First-principles data

crystal	symmetry	observed	method	result
Ba2BePuS5	Cmc21, orthorhombic	-	r²SCAN+rVV10	first-neighbor distance r(Be–S) 2.02 Å; first-neighbor distance r(Pu–S) 2.60 Å; first-neighbor distance r(Ba–S) 3.05 Å
CdFe2I8	C2/m	-	r²SCAN+U+rVV10	energy above the hull (EAH) 84 meV/atom; volumetric mass density 4.81 g/cc; SOC-corrected formation energy -0.335 eV per atom
Ni6Zn2Ge	P-62m, hexagonal	-	r2SCAN meta-GGA	colour parameter L* 79; a* value 0.00; b* 7; chroma C* 7
Rb4Cd2PbSn	Amm2, orthorhombic	-	r2SCAN meta-GGA	average volume per atom 43 A^3/atom
InF3	R-3c	band gap = 8.2 eV	GW (G0W0 from r²SCAN)	theoretical minimum direct energy gap 8.59 eV; quasiparticle weight at the valence band maximum 0.80; quasiparticle residue at the bottom of the conduction band 0.87; theoretical band gap with SOC 8.56 eV; theoretical smallest same-k valence-to-conduction gap with SOC 8.58 eV
Sr6Y2Ga4O15	C2	-	r²SCAN shifted to the HSE06 gap	n_b(589 nm) 1.83; 589 nm refractive index along an indicatrix axis inclined at 44° to a 1.83; principal refractive index at 589 nm (axis inclined 43° to c) 1.85
SrAg3In3	Pmmn, orthorhombic	-	r2SCAN meta-GGA	⟨V_Bader⟩(Sr) 20.8 Å³; ⟨V_Bader⟩(Ag) 24.0 Å³; ⟨V_Bader⟩(In) 24.5 Å³
FeRh2Pt5	Fmmm, orthorhombic	-	r2SCAN meta-GGA	plasma frequency 5.07 eV; r.m.s. Fermi speed 3.78 ×10⁵ m/s; ρλ 8.46 ×10⁻¹⁶ Ω m²; lowest Drude plasma frequency 4.91 eV; ω_p,max 5.16 eV; best-axis ρλ 8.28 ×10⁻¹⁶ Ω m²
CaAgMnCl6	P-31c, trigonal	-	r2SCAN meta-GGA	mean atomic spin moment of manganese including its induced spin density 3.99 Bohr magnetons
BaLa2Ag2Sn2	R-3m, rhombohedral	-	r2SCAN meta-GGA	E_form -0.6 eV per atom
CaPd3B	P21/m, monoclinic	-	r2SCAN meta-GGA	mean net atomic charge of Ca from Bader analysis 1.39 e; mean net atomic charge of Pd from Bader analysis -0.52 e; mean net atomic charge of B from Bader analysis 0.17 e
La2MoMnSi2C	Cm	-	r2SCAN meta-GGA	E_form -0.5 eV per atom